DFT results

* 4H-silicon carbide, Mn-on-Si substitution, 4H polytype, charge +1, spin 1, on the hexagonal site of Si, about C3v symmetry, nucleus: C with 4 Si at 1.88 to 1.89 Å, 3.62 Å from the atom with the most spin, mean of 3 alike: r2SCAN on HSE06 geometries (remark: may be spin-contaminated; in a test radical the isotropic part was over 25% off the all-electron value) isotropic ¹³C hyperfine coupling a 0.35 MHz, axial ¹³C hyperfine coupling b (A∥ = a + 2b) 0.55 MHz